Compound & Symmetry & Method & ε(0) \\
\hline
NaBP$_2$O$_7$ & Aem2 & r2SCAN+rVV10 & 4 \\
HgVO3 & C2/m & r2SCAN+rVV10 & 16 \\